- amorphous Si3N4 film surface with NH2 and NH site densities of 4.3 and 4.3 nm⁻², respectively, reaction [C5H7O2]* + Ru(EtCp)2 → EtCp* + [C5H7O2]Ru(EtCp) (Ru(EtCp)2 = bis(ethylcyclopentadienyl)ruthenium) at a full inhibitor layer of acetylacetone (enol) (bound by Hacac + NH2* → C5H7O2* + NH3; 3.4 per nm²), 1.16 nm² cell, gas at 10 Pa: transition-state theory on ωB97M-V//r2SCAN+rVV10 (remark: not checked against measurements; from a constrained structure, not a true saddle; its edge-sharing tetrahedra may be unusually reactive; one patch of a glass that a learned potential made; the slab has a lower form; with estimated vibrations) log10[k(250 °C)/s⁻¹] for the adsorbed precursor state reacting -64.9
- amorphous Al2O3 with 7.2 OH per nm², reaction AlMe3 → AlMe2* + Me* (AlMe3 = trimethylaluminium) at a full inhibitor layer of bis(dimethylamino)dimethylsilane (bound by SiMe2(NMe2)2 + H* → SiC4H12N* + C2H7N; 1.8 per nm²), 1.11 nm² cell, gas at 10 Pa: transition-state theory on rev-vdW-DF2//r2SCAN+rVV10 (remark: not checked against measurements; from a constrained structure, not a true saddle; one patch of a glass that a learned potential made; the slab has a lower form; the true top may be higher; with estimated vibrations) log10[k(250 °C)/s⁻¹] for the adsorbed precursor state reacting -0.9
- amorphous SiO2 with 4.1 OH/nm², reaction O-H* + HfCpCl3 → O-HfCl3* + CpH (HfCpCl3 = trichloro(cyclopentadienyl)hafnium) at a full inhibitor layer of acetic acid (bound by AcOH + OH* → C2H3O2* + H2O; 3.4 per nm²), less one molecule per cell,, 1.45 nm² cell, gas at 10 Pa: transition-state theory on ωB97M-V//r2SCAN+rVV10 (remark: not checked against measurements; one patch of a glass that a learned potential made; the slab has a lower form; with estimated vibrations) log10[k(250 °C)/s⁻¹] for the adsorbed precursor state reacting -3.2
- amorphous HfO2 with 6.7 OH/nm², reaction [CH3S]* + Hf(NMe2)4 → NMe2* + [CH3S]Hf(NMe2)3 (Hf(NMe2)4 = tetrakis(dimethylamido)hafnium) at a full inhibitor layer of methanethiol (bound by MeSH + OH* → CH3S* + H2O; 3.3 per nm²), 1.19 nm² cell, gas at 10 Pa: transition-state theory on rev-vdW-DF2//r2SCAN+rVV10 (remark: not checked against measurements; from a constrained structure, not a true saddle; one patch of a glass that a learned potential made; the products lie above the transition state; with estimated vibrations) log10[k(250 °C)/s⁻¹] for the adsorbed precursor state reacting 6.4
- pristine TiN(100), reaction [C2H3O2]* + Ru(C6H6)(chd) → [C2H3O2]Ru(C6H6)* + chd (Ru(C6H6)(chd) = (benzene)(1,3-cyclohexadiene)ruthenium) at a full inhibitor layer of acetic acid (bound by AcOH → C2H3O2* + ½ H2; 5.6 per nm²), less one molecule per cell,, 1.78 nm² cell, gas at 10 Pa: transition-state theory on optB88-vdW//r2SCAN+rVV10 (remark: not checked against measurements; from a constrained structure, not a true saddle; its electronic state is in doubt; with estimated vibrations) log10[k(250 °C)/s⁻¹] for the adsorbed precursor state reacting -26.0
- bare W(110), reaction HfCp2Me2 → Hf(C5H5)2Me* + Me* (HfCp2Me2 = bis(cyclopentadienyl)dimethylhafnium) at a full inhibitor layer of bis(dimethylamino)dimethylsilane (bound by SiMe2(NMe2)2 → SiC4H12N* + C2H6N*; 1.3 per nm²), 1.48 nm² cell, gas at 10 Pa: transition-state theory on optB88-vdW//r2SCAN+rVV10 (remark: not checked against measurements; an unconfirmed saddle; the inhibitors move aside, over an unknown barrier; with estimated vibrations) log10[k(250 °C)/s⁻¹] for the adsorbed precursor state reacting -10.7
- amorphous WO3 with 4.1 OH per nm² (a model of tungsten's native oxide), reaction BuPO3H2 → O2P(OH)Bu* + H* (by O-H scission; BuPO3H2 = butylphosphonic acid), 1.46 nm² cell, gas at 10 Pa: transition-state theory on HSE06-D3(BJ)//r2SCAN+rVV10 (remark: r2SCAN+rVV10 missed its lab check on sticking probabilities; a lower path may exist; one patch of a glass that a learned potential made; with estimated vibrations) log10[k(250 °C)/s⁻¹] for the adsorbed precursor state reacting 8.2
- bare Cu(111) slab, reaction Hf(NMe2)4 → Hf(NMe2)3* + NMe2* (Hf(NMe2)4 = tetrakis(dimethylamido)hafnium) at a full inhibitor layer of diethyl sulfide (bound by Et2S → C4H9S* + ½ H2; 2.7 per nm²), 1.48 nm² cell, gas at 10 Pa: transition-state theory on optB88-vdW//r2SCAN+rVV10 (remark: not checked against measurements; from a constrained structure, not a true saddle; the inhibitors move aside, over an unknown barrier; with estimated vibrations) log10[k(250 °C)/s⁻¹] for the adsorbed precursor state reacting -3.8
- Cu2O(100) with 5.6 bridging OH per nm² (a model of copper's native oxide), reaction Ru(EtCp)(dmpd) → C14H19Ru* + H* (by C-H scission; Ru(EtCp)(dmpd) = (2,4-dimethylpentadienyl)(ethylcyclopentadienyl)ruthenium), 1.43 nm² cell, gas at 10 Pa: transition-state theory on optB88-vdW//r2SCAN+rVV10 (remark: r2SCAN+rVV10 missed its lab check on sticking probabilities; crowded by its periodic images; with estimated vibrations) log10[k(250 °C)/s⁻¹] for the adsorbed precursor state reacting -2.5
- amorphous MoO3 slab with a surface OH density of 4.1 per nm², modeling the native oxide on molybdenum, reaction MoO2Cl2 → MoO2Cl* + Cl*, 1.46 nm² cell, gas at 10 Pa: transition-state theory on rev-vdW-DF2//r2SCAN+rVV10 (remark: this method missed its lab check on sticking probabilities; a lower path may exist; from a constrained structure, not a true saddle; one patch of a glass that a learned potential made; with estimated vibrations) log10[k(250 °C)/s⁻¹] for the adsorbed precursor state reacting 9.2
- bare Ru(0001) slab, reaction Ru(EtCp)2 → C14H17Ru* + H* (by C-H scission; Ru(EtCp)2 = bis(ethylcyclopentadienyl)ruthenium) at a full inhibitor layer of butylphosphonic acid (bound by BuPO3H2 → PC4H10O3* + ½ H2; 5.7 per nm²), 1.57 nm² cell, gas at 10 Pa: transition-state theory on rev-vdW-DF2//r2SCAN+rVV10 (remark: not checked against measurements; a structure isn't fully relaxed; a surface atom is drawn up, over an unknown barrier; from a constrained structure, not a true saddle; the reference layer relaxed to a lower form; with estimated vibrations) log10[k(250 °C)/s⁻¹] for the adsorbed precursor state reacting -64.8
- p(2×2) asymmetric-dimer structure of clean Si0.5Ge0.5(100), reaction Si2H6 → SiH3* + SiH3*, 1.22 nm² cell, gas at 10 Pa: transition-state theory on HSE06-D3(BJ)//r2SCAN+rVV10 (remark: r2SCAN+rVV10 missed its lab check on sticking probabilities; a lower path may exist; one random arrangement of the alloy; with estimated vibrations) log10[k(250 °C)/s⁻¹] for the adsorbed precursor state reacting 3.9
- amorphous TiO2 with 4.1 OH/nm², reaction O-H* + Ru(EtCp)2 → O-Ru(EtCp)* + EtCpH (Ru(EtCp)2 = bis(ethylcyclopentadienyl)ruthenium) at a full inhibitor layer of butanethiol (bound by BuSH + OH* → C4H9S* + H2O; 2.7 per nm²), 1.46 nm² cell, gas at 10 Pa: transition-state theory on rev-vdW-DF2//r2SCAN+rVV10 (remark: not checked against measurements; an unconfirmed saddle; one patch of a glass that a learned potential made; with estimated vibrations) log10[k(250 °C)/s⁻¹] for the adsorbed precursor state reacting -10.0
- (OH + H)/Si(100)-(2×1) (1 OH and 1 H per dimer, all OH on the same side of the row), reaction Si-H* + SiMe3(NMe2) → Si-SiMe3* + HNMe2 (SiMe3(NMe2) = (dimethylamino)trimethylsilane), 1.18 nm² cell, gas at 10 Pa: transition-state theory on HSE06-D3(BJ)//r2SCAN+rVV10 (remark: r2SCAN+rVV10 missed its lab check on sticking probabilities; with estimated vibrations) log10[k(250 °C)/s⁻¹] for the adsorbed precursor state reacting -2.7